formula, case, theory, remark, result
clean TiO₂-terminated (001) surface of tetragonal SrTiO₃, "etch step *TiF2 + HF(g) → *TiF2-F + H (on 1 O) (HF splitting its H-F bond; once the site has reacted with 2 HF), 1.21 nm² cell", HSE06-D3(BJ)//r2SCAN+rVV10, not checked against measurements; other bonds change too; the product isn't quite the equation's; the reference surface relaxed to a lower form, ΔE_rxn (separated reactants → product) -1.84 eV
mixed-dimer (2×4) reconstruction of otherwise bare GaP(001), "reaction H2(g) + CH3* → H* + CH4(g) (exchange with a surface group; the molecule's H atom bonds to the surface group's C atom, and the rest of the molecule stays on the surface) at a surface Ga atom, a neighbouring P bears H, 2.36 nm² cell", transition-state theory on RPBE//r2SCAN+rVV10, not checked against measurements, log10 of the reaction rate per free site in s⁻¹ from the gas at 1 Torr and 400 °C -10.6; log10 of the reaction rate per free site in s⁻¹ from the gas at 1 Torr and 550 °C -8.0; log10 of the reaction rate per free site in s⁻¹ from the gas at 1 Torr and 700 °C -6.1
H-covered AlN(0001)-2×2 with N adatoms, "neutral Y atom on Al's site, 1.00 nm² cell", RPBE//r2SCAN+rVV10, r2SCAN+rVV10 missed its lab check, segregation energy from the fifth atomic layer to the top atomic layer (a covered site) (negative if favourable) -0.19 eV; segregation energy from the fifth atomic layer to the top atomic layer (a site that bears an adatom) (negative if favourable) -2.13 eV; segregation energy from the fifth atomic layer to the third atomic layer (negative if favourable) -1.85 eV
interstitial O near the interface of amorphous HfO2 on amorphous InGaZn4O7, "1.2 Å into the amorphous HfO2 from interface 1, bonded to 2 O at charge +2, bonded to 2 Hf + 1 Zn at charge -2", HSE06, one site in one model; a metastable level; the glass itself may hold the carrier; includes a wider rearrangement of the stack; the defect moves or rebonds away from this site; this method missed its lab check, "thermodynamic transition level ε(-1/-2) relative to the valence band maximum of amorphous InGaZn₄O₇ 1.71 eV; Ec − E(-1/-2), amorphous InGaZn₄O₇ 0.77 eV; thermodynamic transition level ε(-1/-2) relative to the valence band maximum of amorphous HfO₂ 1.45 eV; Ec − E(-1/-2), amorphous HfO₂ 4.11 eV"
gas-phase ion-pair formation e⁻ + Si(O)Me → SiMe⁺ + O⁻ + e⁻, -, ωB97M-V//ωB97X-D3(BJ), not checked against measurements, thermochemical reaction threshold ΔE(0 K) 11.40 eV
"indium gallium oxide (amorphous, 1 In per 1 Ga)", "O atom (neighbours Ga at 1.96 Å (which has 5 O), In at 2.10 Å (6 O), In at 2.27 Å (5 O), In at 2.37 Å (4 O); 2.84 Å from the defect) at an O vacancy (charge +1; the missing O was bonded to 2 In and 1 Ga; nearest metals In at 2.0 Å, Ga at 3.1 Å, In at 3.1 Å, Ga at 3.2 Å and Ga at 3.2 Å)", r²SCAN, a learned potential made the glass; this form is never the stable one in HSE06, s-orbital spin population in the atom's PAW sphere 0.008 electrons; p-projected spin density integrated over the atomic PAW sphere 0.047 electrons
amorphous InGaZnO4 of low density (5.53 g/cm³), "Ga atom (bonded to 4 O; 3.23 Å from the defect) at interstitial H (charge -1; as a hydroxyl; nearest metals In at 2.5 Å, Ga at 2.5 Å, Ga at 2.6 Å, Zn at 2.6 Å and In at 3.1 Å)", HSE06 on r2SCAN geometries, "such values missed their lab check; a learned potential made the glass; metals trap two of the electrons, and in HSE06 such forms are almost never as stable as charge +1; includes a lasting rearrangement of the glass", gallium-71 quadrupolar coupling C_Q 10.6 MHz
"hydroxylated rutile SnO₂(110) with 4.7 terminal OH and 4.7 bridging OH per nm², with CH₄ adsorbed", "coverage 0.78 per nm², intact", r2SCAN+rVV10, -, net atoms-in-molecules (Bader) charge on the adsorbate 0.00 e; ΔE_vac on adsorption -0.01 eV